r2SCAN+U run on ZnNiO2 in R-3m finished: maximum atomic magnetic moment μ_max = 1.69 Bohr magnetons, volume magnetization μ0M = 0.00 T, E(lowest non-FM order) − E(FM) = -6 meV per magnetic atom
DFT-r2SCAN run on Hf5Si4 in P4_12_12 finished: formation energy from the elements = -0.84 eV per atom
G₀W₀@r2SCAN run on AcAsS in P2_1/m, start: r²SCAN finished: lowest direct r2SCAN+G0W0 bandgap = 1.09 eV, energy of the minimum direct gap above Eg in r²SCAN-based G₀W₀ = 0.00 eV
DFT-r2SCAN run on NiThN2 in I4/mcm finished: atomic volume = 12.8 Å^3/atom